## LaInO3 (space group P2_1/m), calculated at 600 K
DFT-r2SCAN results
frequency at which the normalised accumulated lattice thermal conductivity reaches 50%: 52 cm^-1
frequency at which the normalised accumulated lattice thermal conductivity reaches 90%: 170 cm^-1

## half-Heusler ThRhSb, calculated at 300 K
r2SCAN+rVV10 results
frequency at which the normalised accumulated lattice thermal conductivity reaches 50%: 65 cm^-1
frequency at which the normalised accumulated lattice thermal conductivity reaches 90%: 117 cm^-1

## VSF3 (space group P21/c), at 300 K
r2SCAN+U results
frequency at which the normalised accumulated lattice thermal conductivity reaches 50%: 46 cm^-1
frequency at which the normalised accumulated lattice thermal conductivity reaches 90%: 172 cm^-1

## Fe3O2(PO4)2 (space group P2_1/c), calculated at 300 K
r2SCAN+U results
frequency at which the normalised accumulated lattice thermal conductivity reaches 50%: 61 cm^-1
frequency at which the normalised accumulated lattice thermal conductivity reaches 90%: 187 cm^-1

## GaAlTeO6 (space group P42nm), at 300 K
DFT-r2SCAN results
frequency at which the normalised accumulated lattice thermal conductivity reaches 50%: 95 cm^-1
frequency at which the normalised accumulated lattice thermal conductivity reaches 90%: 204 cm^-1

## LaHBr2 (space group P6_3/mmc), calculated at 300 K
r2SCAN+rVV10 results
frequency at which the normalised accumulated lattice thermal conductivity reaches 50%: 45 cm^-1
frequency at which the normalised accumulated lattice thermal conductivity reaches 90%: 105 cm^-1

## Y2ScInS6 (space group R3), calculated at 300 K
DFT-r2SCAN results
frequency at which the normalised accumulated lattice thermal conductivity reaches 50%: 42 cm^-1
frequency at which the normalised accumulated lattice thermal conductivity reaches 90%: 113 cm^-1

## SnTeSe (space group C2/m), calculated at 300 K
r2SCAN+rVV10 results
frequency at which the normalised accumulated lattice thermal conductivity reaches 50%: 41 cm^-1
frequency at which the normalised accumulated lattice thermal conductivity reaches 90%: 88 cm^-1

## B20 CoSi (space group P2_13), calculated at 300 K
DFT-r2SCAN results
frequency at which the normalised accumulated lattice thermal conductivity reaches 50%: 127 cm^-1
frequency at which the normalised accumulated lattice thermal conductivity reaches 90%: 243 cm^-1

## Cu2InGaO4 (space group P-3m1), calculated at 300 K
DFT-r2SCAN results
frequency at which the normalised accumulated lattice thermal conductivity reaches 50%: 62 cm^-1
frequency at which the normalised accumulated lattice thermal conductivity reaches 90%: 178 cm^-1

## MgMo2O4 (space group Fd-3m), calculated at 300 K
r2SCAN+U results
frequency at which the normalised accumulated lattice thermal conductivity reaches 50%: 67 cm^-1
frequency at which the normalised accumulated lattice thermal conductivity reaches 90%: 149 cm^-1

## BaSrMgSb2 (space group Cmc21), at 600 K
r2SCAN+rVV10 results
frequency at which the normalised accumulated lattice thermal conductivity reaches 50%: 35 cm^-1
frequency at which the normalised accumulated lattice thermal conductivity reaches 90%: 87 cm^-1